Calculations on a defect pair of a P-for-Si substitution and a Si vacancy in low quartz (silica) (charge -3, C1 symmetry, local vibrational mode: the 2nd highest of 2 found about its light atoms, mainly a stretch of O-P, in a phonon gap) with PBEsol at r2SCAN's lattice (remark: its lab check passed, but had no case like this; further local modes may be missing) yield a harmonic vibrational frequency of 939 cm^-1.